{"formula": "C1 Ge1 Si2", "sg": "#31", "case": "(100) slab, thickness t = 5.1 Å", "xc": "DFT-PBEsol", "density of states N(E) averaged over approximately EF ± 0.2 eV [states/eV per atom]": 0.444}
{"formula": "vulcanite (CuTe)", "sg": "Pmmn", "xc": "r2SCAN+D3(BJ)", "density of states N(E) averaged over approximately EF ± 0.2 eV [states/eV per atom]": 0.347, "mean Fermi velocity ⟨vF⟩ [10⁵ m/s]": 7.058}
{"formula": "Sn3 Y1", "sg": "#221", "case": "(111) slab, thickness t = 10.6 Å", "xc": "PBEsol+SOC", "remark": "doubtful", "density of states N(E) averaged over approximately EF ± 0.2 eV [states/eV per atom]": 0.589}
{"formula": "Ge4 Ti1 V1", "sg": "#22", "xc": "DFT (r2SCAN)", "density of states N(E) averaged over approximately EF ± 0.2 eV [states/eV per atom]": 0.423}
{"formula": "silver subfluoride (Ag2F)", "sg": "#164", "xc": "DFT-PBE", "density of states N(E) averaged over approximately EF ± 0.2 eV [states/eV per atom]": 0.128}
{"formula": "hcp Pd", "sg": "P63/mmc", "case": "(0001) surface, 4.6 Å film", "xc": "DFT-PBEsol", "density of states N(E) averaged over approximately EF ± 0.2 eV [states/eV per atom]": 2.236}
{"formula": "PdNiSi2", "sg": "Pmn21", "case": "(100) surface, 5.1 Å film", "xc": "DFT (r2SCAN)", "remark": "doubtful", "density of states N(E) averaged over approximately EF ± 0.2 eV [states/eV per atom]": 0.349}
{"formula": "Mo1 N2 Ti1", "sg": "#164", "case": "(10-10) slab, thickness t = 9.8 Å", "xc": "DFT-PBE", "density of states N(E) averaged over approximately EF ± 0.2 eV [states/eV per atom]": 0.441}
{"formula": "Cd1 P2 Si1", "sg": "#160", "xc": "PBE+D3(BJ)", "density of states N(E) averaged over approximately EF ± 0.2 eV [states/eV per atom]": 0.275, "mean Fermi velocity ⟨vF⟩ [10⁵ m/s]": 3.540}
{"formula": "TaAl", "sg": "R-3m", "case": "(10-10) surface, 6.7 Å film", "xc": "DFT-PBE", "density of states N(E) averaged over approximately EF ± 0.2 eV [states/eV per atom]": 0.845}
{"formula": "B1 Co1", "sg": "#63", "case": "(010) slab, thickness t = 7.1 Å", "xc": "DFT-PBEsol", "density of states N(E) averaged over approximately EF ± 0.2 eV [states/eV per atom]": 0.596}
{"formula": "face-centered cubic Au", "case": "(111) slab, thickness t = 9.4 Å", "xc": "DFT-PBE", "density of states N(E) averaged over approximately EF ± 0.2 eV [states/eV per atom]": 0.312}
{"formula": "C2 P1 Ta1", "sg": "#160", "case": "(11-20) slab, thickness t = 9.1 Å", "xc": "DFT-PBEsol", "remark": "doubtful: the cells may differ in a second way, such as a distortion that only some of them made, so their differences needn't come from the stated change", "density of states N(E) averaged over approximately EF ± 0.2 eV [states/eV per atom]": 0.433}
{"formula": "Ge1 Pt2 Si1", "sg": "#31", "case": "(100) slab, thickness t = 5.4 Å", "xc": "DFT-PBEsol", "density of states N(E) averaged over approximately EF ± 0.2 eV [states/eV per atom]": 0.440}
{"formula": "Fe1 Ge1 Mn2", "sg": "#40", "case": "(100) slab, thickness t = 8.3 Å", "xc": "DFT-PBE", "density of states N(E) averaged over approximately EF ± 0.2 eV [states/eV per atom]": 0.996, "spin polarisation near the Fermi level [%]": -6.00, "maximum spin magnetic moment on a single atom [μB]": 2.622}
{"formula": "Td-WTe2", "case": "atomically thin sheet, number of layers: 2", "xc": "r2SCAN+rVV10", "density of states N(E) averaged over approximately EF ± 0.2 eV [states/eV per atom]": 0.157}
{"formula": "delta-TiH2", "case": "(110) slab, thickness t = 10.8 Å", "xc": "DFT (r2SCAN)", "density of states N(E) averaged over approximately EF ± 0.2 eV [states/eV per atom]": 0.508}
{"formula": "FeB4", "sg": "Pnnm", "case": "(001) surface, 6.0 Å film", "xc": "DFT (r2SCAN)", "remark": "doubtful", "density of states N(E) averaged over approximately EF ± 0.2 eV [states/eV per atom]": 0.429}
{"formula": "Al3 As4 Ga1", "sg": "#164", "case": "(11-20) slab, thickness t = 7.5 Å", "xc": "DFT-PBE", "density of states N(E) averaged over approximately EF ± 0.2 eV [states/eV per atom]": 0.268}
{"formula": "Mo1 Nb2 Si6", "sg": "#21", "xc": "DFT (r2SCAN)", "density of states N(E) averaged over approximately EF ± 0.2 eV [states/eV per atom]": 0.293}
{"formula": "N3 Ti1 Zr2", "sg": "#164", "xc": "AM05", "density of states N(E) averaged over approximately EF ± 0.2 eV [states/eV per atom]": 0.351}
{"formula": "HfZrC2", "sg": "P4/mmm", "case": "(110) surface, 4.6 Å film", "xc": "DFT-PBE", "remark": "doubtful", "density of states N(E) averaged over approximately EF ± 0.2 eV [states/eV per atom]": 0.068}
{"formula": "Al3 Cu1", "sg": "#164", "xc": "DFT-PBEsol", "density of states N(E) averaged over approximately EF ± 0.2 eV [states/eV per atom]": 0.327, "mean Fermi velocity ⟨vF⟩ [10⁵ m/s]": 10.02}
{"formula": "O4 Ru1 Ti1", "sg": "#113", "case": "(100) slab, thickness t = 4.7 Å", "xc": "DFT (LDA)", "density of states N(E) averaged over approximately EF ± 0.2 eV [states/eV per atom]": 1.002}